compound; space group; method; result
intermetallic Au8Zn2Al3; Cmmm, No. 65; DFT (r2SCAN); "average Bader volume per Au atom 23.3 Å3; average Bader volume per Zn atom 11.7 Å3; average Bader volume per Al atom 6.2 Å3"
intermetallic CrCo2Ru; P4/mmm, No. 123; DFT (r2SCAN); "Cr 3d orbital occupancy per atom 5.0; E_F-referenced center of mass of the occupied Cr 3d partial DOS -2.51 eV; Co 3d orbital occupancy per atom 7.7; E_F-referenced center of mass of the occupied Co 3d partial DOS -2.64 eV; Ru 4d orbital occupancy per atom 7.4; E_F-referenced center of mass of the occupied Ru 4d partial DOS -3.15 eV"
NiCu5In2; P4/mmm; DFT (r2SCAN); "d_NN(Cu–Cu) 2.67 Å; distance between the nearest copper and indium atoms 2.67 Å; distance between the nearest nickel and indium atoms 2.67 Å"
lanthanum silver nitride (La3AgN3); P4/mmm, No. 123; DFT (r2SCAN); "modulus of rigidity 61.2 GPa; modulus of elasticity in tension 156 GPa; Poisson's ratio 0.28; mass per unit volume 7.23 g/cm^3; B 116 GPa; universal anisotropy index A^U 0.16"
Hf4Co2AsP; Pm, No. 6; DFT (r2SCAN); "imaginary part of the interband dielectric function at 0.5 eV 47; imaginary part of the interband dielectric function at 0.75 eV 33; imaginary part of the interband dielectric function at 1 eV 31; imaginary part of the interband dielectric function at 1.25 eV 25; imaginary part of the interband dielectric function at 1.5 eV 20; imaginary part of the interband dielectric function at 2 eV 16"
gadolinium nickel oxide (GdNiO2); C2/m, No. 12; r2SCAN+U; "electron DOS effective mass 7.4 m_0; effective conduction band density of states (300 K) 5e+20 per cm³; energy offset of the next same-spin conduction band 0.00 eV; effective mass (holes) 3.5 m_0; density of states effective mass of holes 7.5 m_0; valence band effective density of states N_v at 300 K 5.2e+20 per cm³"
C11H11NO3; P-1, No. 2; r2SCAN+rVV10 shifted to the HSE06 gap; "energy at which direct absorption first reaches 1 per micrometre 3.31 eV; theoretical absorption onset relative to the band gap 0.02 eV; energy at which direct absorption first reaches 10 per micrometre 3.32 eV; coefficient of direct absorption for 589 nm light 0.00 per μm; theoretical maximum power conversion efficiency of a 0.5 μm thick solar cell from direct absorption 2.2 %"
manganese tin oxide (MnSnO3); C2/c, No. 15; r2SCAN+U; "electric field gradient V_zz at Sn 8.55 ×10²¹ V/m²; EFG asymmetry parameter η at the Sn site 0.73"
rubidium strontium cobalt bromide (RbSrCo2Br8); P-1, No. 2; r2SCAN+U+rVV10 shifted to the HSE06 gap; "RI (long-wavelength limit) 2.05; high-frequency dielectric constant 4.20; index of refraction at 589 nm 1.84; long-wavelength refractive-index anisotropy 0.373; birefringence at 589 nm 0.508; energy at which direct absorption first reaches 1 per micrometre 0.99 eV"
intermetallic Mg2Pd9Sn; I4mm, No. 107; DFT (r2SCAN); "plasma frequency 3.31 eV; √⟨v_F²⟩ 2.79 ×10⁵ m/s; product of electrical resistivity ρ and carrier mean free path λ 16.3 ×10⁻¹⁶ Ω m²; lowest free-carrier plasma energy 2.95 eV; largest principal plasma frequency 3.47 eV; electrical resistivity times electron mean free path (ρ·λ) for transport along the best axis 15.3 ×10⁻¹⁶ Ω m²"
brannerite-type ZnV2O6; C2/m; r2SCAN shifted to the HSE06 gap; "refractive index (589 nm, nearly ⊥ ab plane) 2.30; refractive index at 589 nm for light polarized along b 2.35; refractive index at 589 nm in a direction 8° from the a axis 2.56"
C10H9N3O4; P-1, No. 2; r2SCAN+rVV10 shifted to the HSE06 gap; "energy at which direct absorption first reaches 1 per micrometre 3.14 eV; theoretical absorption onset relative to the band gap 0.02 eV; energy at which direct absorption first reaches 10 per micrometre 3.14 eV; coefficient of direct absorption for 589 nm light 0.00 per μm; theoretical maximum power conversion efficiency of a 0.5 μm thick solar cell from direct absorption 3.1 %"
aravaipaite (Pb3AlF9·H2O); P-1, No. 2; DFT (r2SCAN); ΔE_f -2.62 eV per atom
rubidium scandium uranium sulfide (Rb3Sc3US8); R-3m, No. 166; r2SCAN+rVV10; "Sc quadrupolar coupling magnitude 3.28 MHz; highest Sc NQR frequency 0.675 MHz"
sodium thallium calcium chloride (NaTlCaCl6); P-31c, No. 163; r2SCAN+rVV10; "Cl quadrupolar coupling magnitude 24.9 MHz; highest Cl NQR frequency 13.0 MHz"
Y3RhPt2InSn2; Amm2; DFT (r2SCAN); "elastic tensor component C11 135 GPa; elastic tensor component C12 97.7 GPa; elastic tensor component C13 96.7 GPa; elastic tensor component C22 183 GPa; elastic tensor component C23 72.0 GPa; elastic tensor component C33 188 GPa"
intermetallic MgFe3Pd12; P4/mmm, No. 123; r2SCAN with spin–orbit coupling; "magnetocrystalline anisotropy energy per unit volume -0.16 MJ/m³; E_MAE -0.076 meV per magnetic atom; spin contribution to the magnetization 0.67 T"
intermetallic PdCuZn; P21/m, No. 11; DFT (r2SCAN); density of states at the Fermi level 0.34 per eV per atom
intermetallic NiPd2Pt; P4mm, No. 99; DFT (r2SCAN); "perceptual lightness L* 87; a* 1; b* 6; C* value in CIELAB color space 6"
sodium gadolinium chloride (NaGdCl4); P-1, No. 2; r2SCAN+rVV10; "K/μ 1.87; longitudinal elastic wave velocity (v_l) 3.47 km s⁻¹; transverse speed of sound 1.94 km s⁻¹; average sound velocity 2.16 km s⁻¹; θ_D 220 K; minimum lattice thermal conductivity 0.48 W/(m K)"
intermetallic Sc3MgAl12; P4/mmm, No. 123; DFT (r2SCAN); "average Bader charge of Sc 1.27 e; average Bader charge of Mg 1.58 e; average Bader charge of Al -0.45 e"
strontium niobium molybdenum oxide (Sr4Nb3MoO12); Im-3m, No. 229; r2SCAN+U; "logarithmic volume derivative of the magnetic moment 0.96; B 178 GPa"
cesium lithium plutonium fluoride (Cs2LiPuF6); Fm-3m, No. 225; DFT (r2SCAN); splitting between the top valence band and the next same-spin band 0.19 eV
RuIr2Ga4; I4/mmm; DFT (r2SCAN); density of states at the Fermi level 0.32 per eV per atom